ilmenite-type MnGeO₃ in R-3, no. 148 by DFT-HSE06 => total magnetic moment per atom 0.00 μ_B/atom